Calculated properties

We ran optB88-vdW//rev-vdW-DF2 on NH$_{2}$NH(a) → NH$_{2}$(a) + NH(a) on the iridium (100) surface (remark: the same calculation in rev-vdW-DF2 missed its lab check) and found that its E$_{TS}$ − E$_{IS}$, with the adsorbed reactant as initial state is 0.32 eV.